Calculated properties

Compound & Symmetry & System & Theory & Remark & Mean electron effective mass [m_e] \\
\hline
InSbSe3 & R3m & +1.5% equibiaxial strain in (0001) & PBEsol+D3 & - & 0.33 \\
AuInCl4 & C2/m & at 1 GPa & PBE+D3(BJ) & - & 0.41 \\
CaNaBr3 & Pm-3m & - & DFT-PBEsol & - & 0.41 \\
CaMgNCl & I-4m2 & - & DFT (r2SCAN) & - & 0.26 \\
Ge2O3 & Cmcm & - & DFT (LDA) & - & 0.97 \\
SnGe3Si2N8 & Pm & +3% shear, axes [010] and [001] & DFT-PBE & - & 0.29 \\
ordered W0.5Mo0.5Se2 & Pmmn & -0.5% equibiaxial strain in (010) & DFT-PBE & doubtful: the k-points may have missed a band edge, or a crossing of bands & 0.72 \\
berlinite (AlPO4) & P3121 & - & LAK & - & 0.50 \\
ordered Mg0.5Zn0.5Se & Cm & - & PBE+D3 & - & 0.14 \\
PbFCl-type SrFI & - & - & rev-vdW-DF2 & - & 0.30 \\
ordered In0.4Al0.6N & R-3m & +2.4% (0001) biaxial strain, out-of-plane dimension fixed & DFT (LDA) & - & 0.31 \\
ordered In0.6Sc0.4N & R-3m & - & DFT-PBE & - & 0.17 \\
FeMgPbH6 & F-43m & under an applied pressure of 12 GPa & revPBE & - & 0.78 \\
LiCNS & P63mc & - & DFT-PBE & doubtful & 0.95 \\
SnO2 & - & sheet, -1% uniaxial strain in its plane, at right angles to a shortest lattice vector & rSCAN & - & 0.35 \\
2H-WS2 & - & - & LAK & - & 0.54 \\